Computed values

Within PET-MAD-S 1.6 (machine-learned potential), the (010) facet of ordered HfSi0.5Sn0.5 (space group P21/m) (film 7.8 angstroms in thickness) is found to have a γ_surf of 1.57 J/m^2.